| crystal | symmetry | case | theory | remark | result | measured |
|---|---|---|---|---|---|---|
| alpha-HMnO2 | - | starting space group: Pmc21 | PBE+U | not the ground state | net magnetization 1.0 μB per atom | - |
| PbZrO2Se | P4/mmm, no. 123 | - | MACE-MPA-0 (machine-learned potential) | - | E_f -1.9 eV per atom | - |
| PbZnSe2 | P3m1, no. 156 | - | DFT (PBEsol) | - | calculated minimum direct energy gap 1.277 eV | - |
| PbLa2TiO6 | R-3, no. 148 | - | r2SCAN meta-GGA | - | E_f -3.1 eV per atom | - |
| zincblende gallium monophosphide | - | biaxial ε_∥ = -1%, (001) plane | r²SCAN+D4 | - | calculated minimum direct energy gap 2.499 eV | unstrained GaP (zincblende, F-43m): smallest direct gap = 2.78 eV (300 K) |
| VMoSi4 | C2/m | - | DFT (PBEsol) | - | near-Fermi-level density of states (DOS, window half-width ≈ 0.2 eV) 0.353 states/eV per atom | - |
| LiAuCl2 | R-3m | on the lattice of LiAgCl2 | HSE06+D4 | - | calculated minimum direct energy gap 2.952 eV | - |
| PtRuNi2Si4 | Pm, no. 6 | - | revPBE | - | average volume per atom 14 Å^3/atom | - |
| MnFeBi | P-62m | - | AM05 | doubtful: it includes the strain energy of another functional's geometry | E_f 0.7 eV per atom | - |
| CuInSTe | I2_12_12_1, no. 24 | - | DFT (PBE) | - | first-shell Te bond distance (max.) 2.803 Å | - |
| ZrGeSi2O8 | P3, no. 143 | - | DFT (PBE) | - | E_f -2.6 eV per atom | - |
| TiF2Cl2 | Cmmm, no. 65 | biaxial ε_∥ = +0.5%, (010) plane | CHGNet 0.3.0+D3(BJ) (machine-learned potential) | - | E_strain 0.426 meV/atom; direction-averaged in-plane stress σ_ip (positive for tension) 0.591 GPa | - |
| SnGeSi4 | P3m1, no. 156 | +1.5% uniaxial strain parallel to [1-100] | DFT (PBE) | - | lowest optical phonon frequency at Γ (imaginary shown as negative) 59.76 1/cm | - |
| Hg2Cd2SeTe3 | Pmmm, no. 47 | - | DFT (PBEsol) | - | average volume per atom 26 Å^3/atom | - |
| Pb3Cd3Sb2WO14 | P321 | on the lattice of Pb3Zn3Sb2WO14 | DFT (PBE) | - | average nearest-neighbor distance 1.990 Å; average distance from the Cd site to its 4 nearest neighbors 2.153 Å | - |
| YLuO3 | P-3m1, no. 164 | using the LaLuO3 cell parameters | DFT (PBE) | - | average nearest-neighbor distance 2.334 Å; average distance from the Y site to its 7 nearest neighbors 2.450 Å | - |